First-principles data

r²SCAN+rVV10 predicts that In2Pb2STe4 (P-3m1, trigonal) (remark: without LO-TO splitting) has a maximum zone-center phonon frequency (no LO-TO splitting) of 203 cm-1.
r2SCAN gives K2S (Pnma) (remark: without LO-TO splitting) a maximum zone-center phonon frequency (no LO-TO splitting) of 211 cm-1.
PBEsol predicts that RbBrCl2 (R-3m, rhombohedral) has a lowest zone-center optical phonon frequency (negative if imaginary) of 52.22 cm-1, a ⟨ε∞⟩ of 3.396, a polarization-averaged long-wavelength refractive index of 1.843 and a linear birefringence (e-ray index minus o-ray index) of 0.591.
PBEsol gives ZrNbTi2N4 (Pmm2) a bulk modulus of 293 GPa.